Computed values

Within PBE0, PbLa4GeI4 (C2/m) (remark: doubtful: it includes the strain energy of another functional's geometry) is found to have an excess enthalpy over a mechanical mixture of R-3m La2PbI2 and R-3m La2GeI2 of 7.492 meV/atom.